compound; theory; remark; distance to the closest Rh atom at the energetically most favorable site [angstrom]; adatom height at the lowest-energy site, relative to the outermost atom of the clean surface [angstrom]; Bader charge in the most favourable adsorption site [e]; magnitude of the adatom's Hirshfeld magnetic moment (spin only) at the lowest-energy site [Bohr magnetons]
isolated Zn adatom on Rh(100); r2SCAN+rVV10; the program warned about an electronic state; 2.52; 1.64; 0.33; 0.00